hydroxylated α-Al2O3(0001), with 15.3 bridging OH per nm², band of the antisymmetric deformation of CH3 bonded to Si (6 modes per cell) at the reacting site after the step O-H* + SiMe3(NMe2) → O-SiMe3* + HNMe2, 1.4 nm² cell
functional: rev-vdW-DF2
remark: such values missed their lab check in r2SCAN+rVV10; the product may have lower forms
harmonic wavenumber (intensity-weighted mean): 1433 cm-1

La,Sc-codoped polar orthorhombic (Pca2_1) HfO₂ with La on 6.25% and Sc on 6.25% of the cation sites and compensating vacancies on 3.12% of the O sites, fully relaxed, one Hf₂₈La₂Sc₂O₆₂ SQS, uniform switching through the tetragonal P4_2/nmc structure
functional: r2SCAN+rVV10
remark: the tetragonal structure is no minimum here, so the path may pass by others
volume per cation site (at the transition state): 33.68 Å³
computed band gap (at the transition state): 4.10 eV

magnesium-doped Hf₀.₅Zr₀.₅O₂ in the polar Pca2_1 phase, Mg on 6.25% of cation sites with compensating V_O on 3.12% of O sites, (111) film, biaxial strain ε = +2%, one quasi-random cation arrangement in a Hf₁₅Zr₁₅Mg₂O₆₂ cell
functional: r2SCAN+rVV10
remark: not checked against measurements
lattice constant a: 5.267 Å
lattice constant b: 5.089 Å
lattice constant c: 5.089 Å

(122) twin boundary of C54-type TiSi₂, with a the shortest axis and c the longest
functional: r2SCAN
radius of the largest interstitial hole, to the nearest nucleus: 2.18 Å

fragmentation pathway [GaCl₂(NC₄H₈)]⁺ → GaCl(NC₄H₈) + [Cl]⁺ (gas phase), ligand: pyrrolidino
functional: ωB97M-V//ωB97X-D3(BJ)
remark: not checked against measurements
dissociation energy at 0 K: 9.32 eV

two-atom system of uncharged Al and Pb in free space, head-on impact, CM-frame energies, lowest electronic state obtained
functional: scalar-relativistic LDA
remark: not checked against measurements; lacks spin-orbit coupling, which matters here
distance of closest approach (at 1 eV): 1.914 Å
distance of closest approach (at 3 eV): 1.805 Å
distance of closest approach (at 10 eV): 1.597 Å
distance of closest approach (at 30 eV): 1.346 Å
distance of closest approach (at 100 eV): 1.062 Å

orthorhombic PtSi (platinum silicide) in Pnma, point defect Bᵢ
functional: RPBE + defect scattering theory
remark: not checked against measurements; the crystal distorts easily, so it may depend on the cell; a host atom left its site as it relaxed; another form has nearly the same energy
residual resistivity in the dilute limit (averaged over directions): 39.2 μΩ cm per at.%

gaseous MoF2Cl, name: chlorodifluoromolybdenum
functional: ωB97M-V//ωB97X-D3(BJ)
ground-state spin multiplicity: 4